{"compound": "Nb3TaC4", "space_group": "Cmmm, #65", "method": "r2SCAN", "mass per unit volume [g/cm3]": 9.39, "energy relative to the most stable decomposition products [meV/atom]": 12, "cohesive energy (E_coh) [eV per atom]": 7.85, "total DOS at the Fermi energy [per eV per atom]": 0.36}
{"compound": "Hf2CSe MAX phase", "method": "r2SCAN+rVV10", "mass per unit volume [g/cm3]": 11.84, "energy relative to the most stable decomposition products [meV/atom]": -99, "cohesive energy (E_coh) [eV per atom]": 7.29, "total DOS at the Fermi energy [per eV per atom]": 0.14}
{"compound": "CdHg4TeSe4", "space_group": "R3m, #160", "method": "r2SCAN+rVV10", "mass per unit volume [g/cm3]": 7.52, "energy relative to the most stable decomposition products [meV/atom]": 26, "cohesive energy (E_coh) [eV per atom]": 2.06, "total DOS at the Fermi energy [per eV per atom]": 0.03}
{"compound": "MoVSi4", "space_group": "P2, #3", "method": "r2SCAN", "mass per unit volume [g/cm3]": 5.55, "energy relative to the most stable decomposition products [meV/atom]": 15, "cohesive energy (E_coh) [eV per atom]": 5.27, "total DOS at the Fermi energy [per eV per atom]": 0.35}
{"compound": "Sr24V15O64P", "space_group": "R3m, #160", "method": "r2SCAN", "mass per unit volume [g/cm3]": 4.48, "energy relative to the most stable decomposition products [meV/atom]": 1, "cohesive energy (E_coh) [eV per atom]": 6.00}
{"compound": "AlPdTh", "space_group": "P-62m, #189", "method": "LDA", "mass per unit volume [g/cm3]": 9.97, "energy relative to the most stable decomposition products [meV/atom]": -61, "total DOS at the Fermi energy [per eV per atom]": 0.47}
{"compound": "SnBaF6", "space_group": "R-3, #148", "method": "r2SCAN", "mass per unit volume [g/cm3]": 5.25, "energy relative to the most stable decomposition products [meV/atom]": -105, "cohesive energy (E_coh) [eV per atom]": 4.69}
{"compound": "Sc3SiS2", "space_group": "Cmcm", "method": "r2SCAN", "mass per unit volume [g/cm3]": 3.52, "energy relative to the most stable decomposition products [meV/atom]": 9, "cohesive energy (E_coh) [eV per atom]": 5.48, "total DOS at the Fermi energy [per eV per atom]": 0.43}
{"compound": "Sn2CuSr", "space_group": "Cmcm, #63", "method": "r2SCAN+rVV10", "mass per unit volume [g/cm3]": 6.44, "energy relative to the most stable decomposition products [meV/atom]": -13, "cohesive energy (E_coh) [eV per atom]": 3.74, "total DOS at the Fermi energy [per eV per atom]": 0.31}
{"compound": "AuZn4", "space_group": "I4/m", "method": "r2SCAN", "mass per unit volume [g/cm3]": 10.40, "energy relative to the most stable decomposition products [meV/atom]": 41, "cohesive energy (E_coh) [eV per atom]": 1.96, "total DOS at the Fermi energy [per eV per atom]": 0.23}
{"compound": "Ba3Si2As4", "space_group": "C2/c, #15", "method": "r2SCAN+rVV10", "mass per unit volume [g/cm3]": 4.69, "energy relative to the most stable decomposition products [meV/atom]": -6, "cohesive energy (E_coh) [eV per atom]": 4.17}
{"compound": "TiSi", "space_group": "P63/mmc, #194", "observed": "TiSi (orthorhombic, Pnma): density = 4.34 g/cm³ (printed as specific gravity)", "method": "r2SCAN", "mass per unit volume [g/cm3]": 3.80, "cohesive energy (E_coh) [eV per atom]": 5.12, "total DOS at the Fermi energy [per eV per atom]": 0.313}
{"compound": "2H-CoBaO3", "observed": "density = 6.1 g/cm³ (BaNiO3 type)", "method": "r2SCAN", "mass per unit volume [g/cm3]": 6.22, "cohesive energy (E_coh) [eV per atom]": 5.11, "total DOS at the Fermi energy [per eV per atom]": 0.495}
{"compound": "La4Bi2O", "space_group": "I4/mmm", "method": "r2SCAN+rVV10", "mass per unit volume [g/cm3]": 7.90, "energy relative to the most stable decomposition products [meV/atom]": 82, "cohesive energy (E_coh) [eV per atom]": 5.16, "total DOS at the Fermi energy [per eV per atom]": 0.64}
{"compound": "CoNi9Li6O20", "space_group": "C2/m, #12", "method": "r2SCAN", "mass per unit volume [g/cm3]": 4.74, "energy relative to the most stable decomposition products [meV/atom]": 61, "cohesive energy (E_coh) [eV per atom]": 4.49, "total DOS at the Fermi energy [per eV per atom]": 0.31}
{"compound": "MnNi4", "space_group": "I4/m", "method": "r2SCAN+rVV10", "mass per unit volume [g/cm3]": 8.76, "energy relative to the most stable decomposition products [meV/atom]": 55, "cohesive energy (E_coh) [eV per atom]": 4.73, "total DOS at the Fermi energy [per eV per atom]": 0.73}
{"compound": "Sc6SbSe5", "space_group": "C2/m, #12", "method": "r2SCAN+rVV10", "mass per unit volume [g/cm3]": 5.19, "energy relative to the most stable decomposition products [meV/atom]": 39, "cohesive energy (E_coh) [eV per atom]": 5.17, "total DOS at the Fermi energy [per eV per atom]": 0.54}
{"compound": "TcY8Si7O28", "space_group": "Cm, #8", "method": "revTPSS", "mass per unit volume [g/cm3]": 4.09}
{"compound": "MnSi31B16P16", "space_group": "C2, #5", "method": "r2SCAN", "mass per unit volume [g/cm3]": 2.71, "energy relative to the most stable decomposition products [meV/atom]": 74, "cohesive energy (E_coh) [eV per atom]": 4.88}
{"compound": "Ga12Si36C36PN11", "space_group": "Cm", "method": "r2SCAN", "mass per unit volume [g/cm3]": 4.00, "energy relative to the most stable decomposition products [meV/atom]": 79, "cohesive energy (E_coh) [eV per atom]": 5.90}
{"compound": "Pd4Cu5Sb", "space_group": "P-1", "method": "r2SCAN", "mass per unit volume [g/cm3]": 10.37, "energy relative to the most stable decomposition products [meV/atom]": 44, "cohesive energy (E_coh) [eV per atom]": 4.02, "total DOS at the Fermi energy [per eV per atom]": 0.28}
{"compound": "AlV2N", "space_group": "P63/mmc, #194", "method": "r2SCAN+rVV10", "mass per unit volume [g/cm3]": 5.12, "energy relative to the most stable decomposition products [meV/atom]": 26, "cohesive energy (E_coh) [eV per atom]": 5.53, "total DOS at the Fermi energy [per eV per atom]": 0.52}
{"compound": "AlGa7Sb8", "space_group": "F-43m, #216", "method": "r2SCAN", "mass per unit volume [g/cm3]": 5.34, "energy relative to the most stable decomposition products [meV/atom]": 1, "cohesive energy (E_coh) [eV per atom]": 2.98}
{"compound": "TiP-type HfAs", "space_group": "P63/mmc, #194", "method": "r2SCAN", "mass per unit volume [g/cm3]": 10.68, "energy relative to the most stable decomposition products [meV/atom]": -194, "cohesive energy (E_coh) [eV per atom]": 5.81, "total DOS at the Fermi energy [per eV per atom]": 0.29}
{"compound": "Na6MgZr3Si2O24P4", "space_group": "P1, #1", "method": "r2SCAN+rVV10", "mass per unit volume [g/cm3]": 3.23, "energy relative to the most stable decomposition products [meV/atom]": 37, "cohesive energy (E_coh) [eV per atom]": 5.85}
{"compound": "Bi2Au2Ba", "space_group": "P21/m, #11", "method": "r2SCAN+rVV10", "mass per unit volume [g/cm3]": 11.13, "energy relative to the most stable decomposition products [meV/atom]": -17, "cohesive energy (E_coh) [eV per atom]": 3.56, "total DOS at the Fermi energy [per eV per atom]": 0.32}
{"compound": "ZnFe4", "space_group": "Fmmm, #69", "method": "r2SCAN", "mass per unit volume [g/cm3]": 7.94, "energy relative to the most stable decomposition products [meV/atom]": 9, "cohesive energy (E_coh) [eV per atom]": 4.03, "total DOS at the Fermi energy [per eV per atom]": 0.52}
{"compound": "Gd7LuNb8O32", "space_group": "C2", "method": "r2SCAN", "mass per unit volume [g/cm3]": 6.95, "energy relative to the most stable decomposition products [meV/atom]": 1, "cohesive energy (E_coh) [eV per atom]": 7.06}
{"compound": "TaTi4O8", "space_group": "C2/m, #12", "method": "r2SCAN+U+rVV10", "mass per unit volume [g/cm3]": 5.34, "energy relative to the most stable decomposition products [meV/atom]": 161}
{"compound": "Al3Pu2Ge", "space_group": "R-3m, #166", "method": "r2SCAN", "mass per unit volume [g/cm3]": 8.99, "energy relative to the most stable decomposition products [meV/atom]": -8, "cohesive energy (E_coh) [eV per atom]": 4.04, "total DOS at the Fermi energy [per eV per atom]": 0.77}
{"compound": "YCuIn2", "space_group": "Cmcm", "method": "r2SCAN+rVV10", "mass per unit volume [g/cm3]": 7.53, "energy relative to the most stable decomposition products [meV/atom]": 29, "cohesive energy (E_coh) [eV per atom]": 3.89, "total DOS at the Fermi energy [per eV per atom]": 0.38}
{"compound": "CaF2-type CoSi2", "system": "nonmagnetic calculation", "observed": "CoSi2 (Fm-3m): cohesive energy = 341.1 kcal/mol (latent heat of sublimation); CoSi2 (cubic, Fm-3m): density = 4.9 g/cm³ (298 K)", "method": "r2SCAN", "mass per unit volume [g/cm3]": 5.09, "cohesive energy (E_coh) [eV per atom]": 5.09, "total DOS at the Fermi energy [per eV per atom]": 0.318}